[PBEsol] InAlPSb (P3m1), on the lattice of InAlAsSb: average nearest-neighbour interatomic distance = 2.532 Å, mean bond length between the P site and its 4 nearest neighbours = 2.576 Å
[PBEsol] germanium-I, +1.5% biaxial strain parallel to (001), zero out-of-plane strain: average nearest-neighbour interatomic distance = 2.480 Å, minimum distance from Ge to its nearest neighbors = 2.480 Å, maximum distance from Ge to its first-shell neighbors = 2.480 Å
[PBEsol] YGaN2 (P3m1), lattice parameters set to InGaN2 values: average nearest-neighbour interatomic distance = 1.972 Å, mean bond length between the Y site and its 4 nearest neighbours = 2.145 Å
[PBEsol] LaCo2B2 (I4/mmm), +3% uniaxial strain along [001], other dimensions held: average nearest-neighbour interatomic distance = 2.192 Å, minimum distance from La to its nearest neighbors = 3.068 Å, maximum distance from La to its first-shell neighbors = 3.557 Å
[PBEsol] blue gold (AuIn2), +1.6% biaxial strain parallel to (001), zero out-of-plane strain: average nearest-neighbour interatomic distance = 2.864 Å, minimum distance from Au to its nearest neighbors = 2.864 Å, maximum distance from Au to its first-shell neighbors = 2.864 Å
[r2SCAN] YB2 (yttrium diboride) (I4/mmm), lattice parameters set to YC2 values: average nearest-neighbour interatomic distance = 1.783 Å, mean distance between the B site and its first-shell neighbors = 1.504 Å
[r2SCAN] AgNCO (R3m), lattice parameters set to NaNCO values: average nearest-neighbour interatomic distance = 1.483 Å, mean bond length between the Ag site and its 6 nearest neighbours = 2.443 Å
[PBEsol] fcc palladium, +2.25% biaxial strain parallel to (001), zero out-of-plane strain: average nearest-neighbour interatomic distance = 2.771 Å, minimum distance from Pd to its nearest neighbors = 2.771 Å, maximum distance from Pd to its first-shell neighbors = 2.801 Å